{"formula": "polar orthorhombic (Pca21) HfO₂ with Sc on 12.5% of the cation sites and compensating vacancies on 3.12% of the O sites", "case": "fully relaxed, one Hf₂₈Sc₄O₆₂ SQS, lowest unconstrained polarization switching pathway found for 32 f.u.", "xc": "HSE06 on r2SCAN+rVV10 geometries", "remark": "not checked against measurements", "transition-state energy for polarization switching, relative to the initial polar state [meV per formula unit]": 36.2}
{"formula": "polar orthorhombic (Pca21) ZrO₂ with Sc on 6.25% of the cation sites and compensating vacancies on 1.56% of the O sites", "case": "epitaxially strained to the (001) plane of the polar phase at -3% biaxial strain, in its own lowest-energy orientation, single Zr₃₀Sc₂O₆₃ SQS", "xc": "PBEsol", "remark": "not checked against measurements", "shortest pseudocubic lattice parameter [Å]": 4.898, "intermediate pseudocubic lattice parameter [Å]": 5.089, "long-axis lattice parameter of the pseudocubic cell [Å]": 5.310}
{"formula": "alpha-quartz silica", "case": "Mg-vacancy pair (Mg_Si–V_O), charge -1, spin 1/2, about C1 symmetry, nucleus: Mg with 3 O at 1.82 to 1.85 Å, part of the defect, 3.22 Å from the atom with the most spin", "xc": "r2SCAN on HSE06 geometries", "²⁵Mg quadrupolar coupling constant C_Q [MHz]": 31.5, "atomic spin population (Voronoi partitioning) [electrons]": 0.082}
{"formula": "β-gallium oxide", "sg": "C2/m", "case": "C-C pair (C_O–C_O), lowest-energy structure taken separately for each charge", "xc": "DD-r2SCAN", "remark": "the supercell may bias an open shell's anisotropy; not checked against measurements", "dΔE_f/dε for (001) in-plane biaxial strain (positive in tension), q = -1, ε_F = 0 at the VBM [meV/%]": -276, "formation energy change per unit tensile strain under [100] uniaxial stress, q = -1, E_F at the valence band maximum [meV/%]": -108}
{"formula": "amorphous Si3N4 with 4.3 NH2 and 4.3 NH per nm²", "case": "reaction [CH3O3S]* + HfCl4 → Cl* + [CH3O3S]HfCl3 at a full inhibitor layer of methanesulfonic acid (bound by MeSO3H + NH2* → CH3SO3* + NH3; 3.4 per nm²), 1.16 nm² cell", "xc": "ωB97M-V//r2SCAN+rVV10", "remark": "not checked against measurements; from a constrained structure, not a true saddle; its edge-sharing tetrahedra may be unusually reactive; one patch of a glass that a learned potential made; the slab has a lower form", "transition-state energy referenced to the reactants at infinite separation [eV]": 0.31, "transition-state energy relative to the adsorbed state [eV]": 1.91}
{"formula": "Ir(111)-supported Rh3 cluster", "case": "lowest-energy isomer identified, without surface reaction", "xc": "RPBE", "remark": "the same calculation in r2SCAN+rVV10 missed its lab check", "energy released per atom when isolated adatoms aggregate into the cluster (positive if exothermic) [eV]": 0.32, "energy cost of splitting off one atom as an isolated adatom [eV]": 0.61, "energy per atom relative to the bulk metal [eV]": 0.69, "binding energy per atom relative to free atoms (positive = bound) [eV]": 4.30}
{"formula": "CuAl", "sg": "C2/m", "case": "Al vacancy, site of multiplicity 4 and symmetry m, lowest such form found, cell with β = 125°", "xc": "RPBE + dilute-defect thermodynamics", "remark": "the same calculation in r2SCAN missed its lab check on diffusion in compounds", "E_f^eff (300 °C, stoichiometric) [eV]": 1.19, "effective formation energy at 300 °C with 0.2 at.% excess Al [eV]": 1.44, "effective formation energy at 300 °C with 0.2 at.% excess Cu [eV]": 1.01}
{"formula": "amorphous In-Ga-Zn oxide (In:Ga:Zn = 2:1:1)", "case": "O atom (bonded to 1 In, 1 Ga and 2 Zn; to 1 In, 1 Ga and 1 Zn without the defect; 2.50 Å from the defect) at an O vacancy holding two H (charge 0; as two H on metals; the missing O was bonded to 1 In, 1 Ga and 1 Zn; nearest metals Zn at 1.5 Å, Ga at 2.0 Å, In at 2.2 Å, Ga at 2.8 Å and Zn at 3.7 Å)", "xc": "HSE06 on r2SCAN geometries", "remark": "such values missed their lab check; a learned potential made the glass", "nuclear quadrupole coupling constant C_Q of ¹⁷O [MHz]": -3.04}
{"formula": "amorphous In-Ga-Zn oxide (In:Ga:Zn = 2:1:2)", "case": "O atom (neighbours Ga at 1.83 Å (which has 4 O), Ga at 1.86 Å (5 O), Zn at 2.11 Å (5 O); 3.39 Å from the defect) at an O vacancy (charge 0; the missing O was bonded to 2 In and 2 Zn; nearest metals In at 2.0 Å, In at 2.2 Å, Zn at 2.6 Å, Zn at 3.1 Å and In at 3.7 Å)", "xc": "LAK on r2SCAN geometries", "remark": "such values missed their lab check; a learned potential made the glass; it may ionize in a larger cell", "nuclear quadrupole coupling constant C_Q of ¹⁷O [MHz]": 3.46, "quadrupolar asymmetry": 0.32}
{"formula": "cleavage of iodine from surface-bound SiF₃I, with SiF₃ and I both staying adsorbed, on C54-TiSi₂(111) terminated by silicon", "xc": "RPBE//rev-vdW-DF2", "remark": "not checked against measurements", "ΔE of reaction with adsorbates at infinite separation [eV]": -0.59}
{"formula": "the reaction AlH2(CH3)* → AlH2* + CH3* on Al/Ir-terminated IrAl(110)", "xc": "harmonic transition-state theory on RPBE//rev-vdW-DF2", "remark": "a bond is so stretched that an adsorbate may be little more than its pieces; the barrier may be far too high, as the path may not begin at the reactant's lowest pose", "log10 of the forward rate constant in s⁻¹ at 200 °C": -5.6, "log10 of the forward rate constant in s⁻¹ at 300 °C": -2.6, "log10 of the forward rate constant in s⁻¹ at 400 °C": -0.5, "log10 k_b (s⁻¹ per site, unit coverages) at 300 °C": 5.1}
{"formula": "hydrogenated amorphous silicon carbonitride (a-SiCN:H, 39 at.% H, Si₃₆N₂₂C₂₈H₅₄ cell)", "case": "reaction Si-C + HF → Si-F + H-C of one molecule with one Si-C bond, at one 1.91 Å bond picked as typical, with the attacked Si bonded to 1 N and 3 C, and the leaving C to 4 Si at angles of 99°, 102° and 108° to the bond, at the transition state", "xc": "r2SCAN+rVV10", "remark": "the glass is a bond-switching model", "imaginary wavenumber ν̃‡ with the spectator glass atoms fixed [1/cm]": 510, "Si(attacked)–C(leaving) distance [Å]": 2.32, "Si(attacked)–F(molecule) distance [Å]": 2.11, "distance between the F of the molecule and the transferred H [Å]": 1.25, "distance between the leaving C and the transferred H [Å]": 1.28}
{"formula": "O-substituted CoSi₂(110) (one Co replaced in the terminating Co/Si plane)", "case": "oxygen relaxes away from the ideal site", "xc": "BEEF-vdW on rescaled rev-vdW-DF2 geometries", "remark": "the same calculation in rev-vdW-DF2 missed its lab check on pure metals", "substitution energy with O referenced to gas-phase H₂O minus H₂ and Co to ferromagnetic bulk Co [eV]": 0.20, "segregation energy relative to the equivalent site 3.8 Å below the surface (negative if this site is favored) [eV]": -1.72}
{"formula": "ZrO2", "sg": "P42/nmc", "case": "interstitial Ni", "xc": "HSE06", "remark": "a further charge may be stable; a lower state may be missing; this method missed its lab check", "highest stable defect charge state [e]": 4, "lower limit of the stable charge states [e]": 0.00}
{"formula": "nitrogen incorporated in place of oxygen in a low-density amorphous InGaZnO₄ network (mass density 4.75 g/cm³)", "case": "E_F at the CBM, chemical potentials referenced to ½N₂ and ½O₂", "xc": "HSE06 (relaxed in HSE06)", "remark": "a learned potential made the glass; not checked against measurements, and a related check on crystals missed", "σ(E_f) over sites, q = +1 [eV]": 0.48, "σ(E_f) over sites, q = 0 [eV]": 0.20, "σ(E_f) over sites, q = -1 [eV]": 0.31}
{"formula": "tetragonal (P42/nmc) Hf0.5Zr0.5O2", "case": "clamped to the polar phase's (111) plane at -1% biaxial strain, in its own lowest orientation, one quasi-random Hf16Zr16O64 cell", "xc": "r2SCAN+rVV10", "remark": "not checked against measurements", "shortest pseudocubic lattice parameter [Å]": 5.050, "intermediate pseudocubic lattice parameter [Å]": 5.053, "long-axis lattice parameter of the pseudocubic cell [Å]": 5.190}